First-principles data

At the r2SCAN-L level, ZrTiPd2Cu2Al2 [P-4m2] (+0.75% uniaxial strain along [001]) shows a V/N of 15 A^3/atom.

According to PBEsol+SOC, Cd4La3CePd8 intermetallic [R-3m] has a near-Fermi-level density of states (DOS, window half-width ≈ 0.4 eV) of 1.084 states/eV per atom.

At the HSE06 hybrid DFT level, Ca2IrRhZn4 intermetallic [Amm2] shows a calculated energy band gap of 0.0 eV.

At the DFT (PBEsol) level, the niobium chromium aluminum carbide Nb3CrAl2C2 [P3m1] shows a near-Fermi-level density of states (DOS, window half-width ≈ 0.2 eV) of 0.437 states/eV per atom.